DFT results

monoclinic BiAlB2O6 (C2) | DFT-PBEsol | mean distance from B to its 3 nearest neighbours: 1.377 Å | mean distance from Al to its 3 nearest neighbours: 1.747 Å